Calculated properties

formula, system, functional, remark, result
"free-standing ZrO2 slab (parent phase: polar orthorhombic Pca21, orientation: (100), cation layers: 2)", "bulk P along [001], 2 surface oxygen per face per 26 Å² cell replaced, each by 2 fluorine atoms", r2SCAN+rVV10, not checked against measurements, "CN_eff (cation layer 1 from the surface, two-face average) 6.6"
"free-standing HfO2 slab (parent phase: polar orthorhombic Pca21, orientation: (011), cation layers: 8)", "polar along c, F⁻ addition (positive face) paired with O-to-F exchange (negative face), 2 of each per cell, in-plane area 37 Å²", r2SCAN+rVV10, not checked against measurements; it may have no barrier to the lower form; only metastable, "effective coordination number in cation layer 1, counted from the positively polarized surface 5.6; effective coordination number in cation layer 2, counted from the positively polarized surface 6.7; effective coordination number in cation layer 3, counted from the positively polarized surface 6.6; effective coordination number in cation layer 4, counted from the positively polarized surface 6.9; effective coordination number in cation layer 5, counted from the positively polarized surface 7.0; effective coordination number in cation layer 6, counted from the positively polarized surface 6.8"
"slab model of the tetragonal Hf0.5Zr0.5O2 (110) surface (P42/nmc, free-standing, 12 cation layers)", "indexed with a = 3.6 Å, b = 3.6 Å, c = 5.2 Å, alternating Hf/Zr layers, no adsorbates", r2SCAN+rVV10, not checked against measurements; it may have no barrier to the lower form; only metastable, "effective co-ordination number of cation layer 1, counting inwards from the face whose vacuum level is higher 4.8; effective co-ordination number of cation layer 2, counting inwards from the face whose vacuum level is higher 6.1; effective co-ordination number of cation layer 3, counting inwards from the face whose vacuum level is higher 6.7; effective co-ordination number of cation layer 4, counting inwards from the face whose vacuum level is higher 6.7; effective co-ordination number of cation layer 5, counting inwards from the face whose vacuum level is higher 6.9; effective co-ordination number of cation layer 6, counting inwards from the face whose vacuum level is higher 6.6"